Calculated properties

Calculations on a freestanding sheet of gallium monotelluride with rSCAN yield an ionization potential of 5.60 eV.
Calculations on a freestanding sheet of GeBi2Se2Te2 with rVV10 (remark: doubtful) yield an ionization potential of 6.03 eV.
With HSE06@PBE, we obtain for a freestanding sheet of GaIn5Se6 (+4.8% biaxial strain in its plane) an ionization potential of 6.17 eV.
With HSEsol, we obtain for a freestanding sheet of SnTi3Se8 (+1% biaxial strain in its plane) (remark: doubtful: the run may have ended in a false, metastable or unconverged electronic or spin state) an ionization potential of 5.83 eV.
Calculations on a freestanding sheet of PtSnSe4 (+2% biaxial strain in its plane) with PBEsol yield an ionization potential of 5.58 eV.
With HSE06+D4, we obtain for a freestanding sheet of dibismuth tritelluride (+2.25% biaxial strain in its plane) an ionization potential of 5.94 eV.
With HSE06, we obtain for a sheet of Sn2Se3Te (remark: doubtful: the step to a band edge, which was taken from another method's bands, may not hold here) an ionization potential of 5.70 eV.
Calculations on a sheet of WSSe (+3.2% biaxial strain in its plane) with PBEsol+SOC (remark: doubtful) yield an ionization potential of 5.00 eV.
With PBEsol, we obtain for a freestanding sheet of ordered InSe0.75S0.25 (+0.8% biaxial strain in its plane) (remark: doubtful) an ionization potential of 5.91 eV.
With r²SCAN, we obtain for a freestanding sheet of ordered W0.5Mo0.5S2 (-1.5% biaxial strain in its plane) an ionization potential of 5.99 eV.
With PBE, we obtain for a freestanding sheet of sodium hexachloroniobate(V) (-3% biaxial strain in its plane) an ionization potential of 7.64 eV.
Calculations on a freestanding sheet of PbMgO2 (+1.5% biaxial strain in its plane) with PBE+D3 (remark: doubtful) yield an ionization potential of 4.25 eV.